We ran PBEsol on monoclinic Cd2InAl3O8 (space group Cm, no. 8) (+3% biaxial strain in the (001) plane) and found that its lattice constant a is 18.55 Å, its lattice constant b is 3.297 Å, its lattice constant c is 5.428 Å, its density is 5.544 g/cm³, its mean distance to the nearest neighbour is 1.960 Å and its shortest distance from In to its first shell of neighbours is 2.169 Å.